Computed values

Within B3LYP, wurtzite CdSe (P63mc) is found to have a maximum Gamma-point phonon wavenumber with the LO-TO correction of 196 cm-1. Experimentally, it has a zone-centre LO phonon of 211 cm⁻¹ (wurtzite, single crystal, A1).

rock-salt titanium nitride (No. 225) was studied in HSEsol (remark: the same as without the splitting, since it is a metal in HSEsol), where its maximum Gamma-point phonon wavenumber with the LO-TO correction equals 568 cm-1.

layered lithium cobalt oxide (No. 166) was studied in r2SCAN+D4, where its maximum Gamma-point phonon wavenumber with the LO-TO correction equals 691 cm-1.

Within RPBE, tetragonal copper(II) metaarsenite (CuAs2O4) (No. 135) (remark: it relaxed far from the starting structure) is found to have a maximum Gamma-point phonon wavenumber with the LO-TO correction of 730 cm-1.

orthorhombic sodium nitrite (NaNO2) (No. 44) was studied in BLYP, where its maximum Gamma-point phonon wavenumber with the LO-TO correction equals 1284 cm-1.

rock-salt lead sulfide was studied in BLYP, where its maximum Gamma-point phonon wavenumber with the LO-TO correction equals 201 cm-1 and its zone-center LO phonon frequency equals 201 cm-1. Measurements on PbS (Fm-3m) find a zone-centre LO phonon of 212 cm⁻¹ (NaCl type, 300 K).

Within revPBE, perovskite YTiO3 (remark: the same as without the splitting, since it is a metal in revPBE) is found to have a maximum Gamma-point phonon wavenumber with the LO-TO correction of 492 cm-1.

chalcopyrite copper gallium sulfide was studied in DFT (LDA), where its maximum Gamma-point phonon wavenumber with the LO-TO correction equals 390 cm-1.

wulfenite (lead molybdate) was studied in DFT-r2SCAN, where its maximum Gamma-point phonon wavenumber with the LO-TO correction equals 896 cm-1.

Within revPBE, BN (F-43m) is found to have a maximum Gamma-point phonon wavenumber with the LO-TO correction of 1252 cm-1 and a zone-center LO phonon frequency of 1252 cm-1. Experiment gives it a zone-centre LO phonon of 1305 cm⁻¹ (cubic, polycrystal, Raman scattering).

Within PBE+U, hexagonal barium manganite (BaMnO3) (No. 186) is found to have a maximum Gamma-point phonon wavenumber with the LO-TO correction of 641 cm-1.

hexagonal Ti2InC (No. 194) was studied in RPBE (remark: the same as without the splitting, since it is a metal in RPBE), where its maximum Gamma-point phonon wavenumber with the LO-TO correction equals 609 cm-1.

Within PBE0, inverse spinel nickel ferrite (No. 74) is found to have a maximum Gamma-point phonon wavenumber with the LO-TO correction of 718 cm-1.

Within r2SCAN+D4, orthorhombic potassium thioantimonate is found to have a maximum Gamma-point phonon wavenumber with the LO-TO correction of 389 cm-1.

Within DFT (LDA), B1 lithium bromide is found to have a maximum Gamma-point phonon wavenumber with the LO-TO correction of 347 cm-1 and a zone-center LO phonon frequency of 347 cm-1. Experimentally, it has a zone-centre LO phonon of 325 cm⁻¹ (NaCl type, infrared reflectivity oscillator fit).

1T-platinum disulfide (No. 164) was studied in DFT (LDA) (remark: the same as without the splitting, since it is a metal in LDA), where its maximum Gamma-point phonon wavenumber with the LO-TO correction equals 336 cm-1.